At the DFT-PBEsol level, ordered HgSi<sub>0.75</sub>Ge<sub>0.25</sub>S in Cm shows a mixing enthalpy with respect to Pmn21 HgGeS and Pmn21 HgSiS of -1.933 meV atom⁻¹.